PtTe (R-3m, rhombohedral), Pt-site Ca (CaPt), 7.14% Ca substitution by r2SCAN+rVV10 → density of states within about 0.4 eV of the Fermi energy 0.504 states/eV per atom
Co8Nb2TaW (P3m1, trigonal) by HISS → density of states within about 0.4 eV of the Fermi energy 0.699 states/eV per atom